DFT results

We ran r²SCAN+rVV10 on Na₂Ir(OH)₆ in P1̄, no. 2 and found that its exfoliation energy without layer relaxation is 39.8 meV/Å^2, its bulk layer spacing d is 4.61 Å and its shortest distance between atoms in adjacent layers is 1.98 Å.
When an Agᵢ center in AgIn(SO₄)₂ in C2/m, no. 12 is calculated with HSE, the E(+1/-1) - E_VBM is 3.16 eV and the E_CBM - E(+1/-1) is 1.15 eV.
When C₆H₈KNO₄ in C2/c, no. 15 is calculated with r²SCAN+rVV10, the theoretical monolayer band gap is 3.27 eV and the theoretical E_g,dir (monolayer) is 3.29 eV.
We ran r²SCAN+rVV10 on the (101̄1) BaCa₂Te₃ surface in P3̄m1, no. 164 (outermost layer half a plane of Ba, subsurface Te) and found that its specific surface energy is 0.6 J/m².
When a F(Te) center in SrCaTeSe in R3m, no. 160 is calculated with r²SCAN+rVV10 with HSE06 band edges, the emission FWHM at 300 K for hole capture in charge state 0 is 0.46 eV.
When O on P's site next to a vacancy of P in zinc-blende GaP in F-43m is calculated with HSE (remark: the host may rearrange around O_P–v_P(0); O_P–v_P can rearrange into a lower defect), the metastable E(+1/0) - E_VBM is 0.67 eV and the metastable E_CBM - E(+1/0) is 1.57 eV.
We ran r²SCAN+rVV10 with HSE06 band edges on a V(O) center in alpha-hafnium molybdate (12i position, fractional coordinates 0.16, 0.5, 0.13) (remark: further charges may be stable) and found that its ZPL for capture of a valence-band hole (initial charge state +1) is 3.16 eV, its lattice reorganization energy λ (h⁺ capture, initial q = +1) is 1.26 eV, its mean phonon energy E_ph for capture of a hole by the +1 charge state is 85 meV, its S (Huang–Rhys, lower bound) for h⁺ capture at q = +1 is 14.9, its classical barrier for nonradiative hole capture in charge state +1 is 0.71 eV and its emission peak energy for radiative hole capture in charge state +1 is 1.90 eV.
When F vacancy in CaMg(AsO4)F in C2/c is calculated with HSE, the E(+1/-1) - E_VBM is 4.23 eV and the E_CBM - E(+1/-1) is 2.08 eV.
When a Cd(Cu) center in stannite copper cadmium tin sulfide is calculated with r²SCAN with HSE06 band edges, the E(+1/0) - E_VBM is 1.05 eV and the E_CBM - E(+1/0) is 0.01 eV.
When a dilute Hf dopant in Pt₂Sn₃ in P6₃/mmc, no. 194 is calculated with r²SCAN (remark: it replaces Sn; with a chemical potential of -0.13 eV for the replaced atom), the heat of solution ΔH_sol from the pure element is -1.30 eV.
We ran RPA+ on r²SCAN's orbitals on Li migration by the interstitial mechanism in Si (diamond-cubic, charge +1) and found that its 3D migration barrier is 0.63 eV.
We ran r²SCAN on the (100) Fe₆GeSi surface in P4/mmm, no. 123 (outermost layer Fe₃Si, subsurface Fe₃Ge) and found that its work function is 4.7 eV.
When the La(Ca)–La(Ca) center in fluorite calcium fluoride is calculated with PBE0, the E(+2/+1) - E_VBM is 8.05 eV and the E(+1/0) - E_VBM is 8.38 eV.
When a Se(Sb) center in arsenopyrite-type rhodium diantimonide (Wyck. 4e, frac. coords [0.16, 0.14, 0.83]) is calculated with HSE, the E(+1/0) - E_VBM is 0.12 eV and the E_CBM - E(+1/0) is 0.00 eV.
We ran r²SCAN with HSE06 band edges on a Zrᵢ center in perovskite calcium zirconium sulfide (remark: further charges may be stable) and found that its emission FWHM at 300 K for hole capture in charge state +3 is 0.39 eV.
When a neutral V(S) center in Ag₂HgGeS₄ in I4̄2m, no. 121 (S-rich) is calculated with r²SCAN, the energy of formation with atoms fixed at their unrelaxed positions is 2.57 eV and the change in total magnetic moment is 0.0 μ_B.